First-principles data

We ran derived from diffusion Monte Carlo on cohesion (with LDA's fixed nodes, against r2SCAN+rVV10) on RbIO3 (R3m) and found that its downward DMC correction to the cohesive energy is 0.20 eV atom⁻¹.
We ran PBE on tetragonal Pr1 Pt2 Si2 (P4/nmm) and found that its shear modulus G is 52.3 GPa and its E-modulus is 140 GPa.
We ran PBE on Hf2VO6 (Fdd2) and found that its density is 7.00 g/cm^3, its energy above the lowest-energy combination of other phases is 93 meV/atom, its crystal binding energy relative to isolated atoms is 7.11 eV atom⁻¹ and its total density of states (TDOS) at E$_F$ is 0.20 per eV per atom.
When rhombohedral Bi2 Ca2 S3 Se2 (R$\bar{3}$m) is calculated with r2SCAN, the density is 5.18 g/cm^3 and the energy above the lowest-energy combination of other phases is 14 meV/atom.
We ran r2SCAN+U on CrVO4-type indium orthophosphate and found that its density is 4.78 g/cm^3. Experimentally, it has a density of 4.9 g/cm³.
When monoclinic Al1 Mg3 N3 (P2/m) is calculated with diffusion Monte Carlo on cohesion (with LDA's fixed nodes), the DMC cohesive energy is 4.32 eV atom⁻¹.
We ran r2SCAN on orthorhombic Li1 Nd1 O2 (Pmmn) and found that its density is 6.09 g/cm^3.
When monoclinic Ag3 Cl6 Hg1 (P2$_1$/c) is calculated with r2SCAN+rVV10, the largest local moment is 0.35 Bohr magnetons, the magnetization is 0.00 T and the energy by which FM order is favored over the best competing order is -2.3 meV per magnetic atom.
When monoclinic As4 H6 N2 S4 (C2) is calculated with r2SCAN+rVV10, the net spin moment is 0.00 μB/atom.
We ran DD-r2SCANH with spin-orbit coupling on monoclinic Au3 Cl6 Co1 (C2/m) and found that its calculated E$_g$ is 1.94 eV.
We ran r2SCAN on monoclinic Cu1 Mo1 S2 (Pc) and found that its density is 5.60 g/cm^3, its energy above the lowest-energy combination of other phases is 218 meV/atom and its crystal binding energy relative to isolated atoms is 4.37 eV atom⁻¹.
When TlAuI3 (C2/m) is calculated with r2SCAN+rVV10, the calculated direct band gap is 0.70 eV.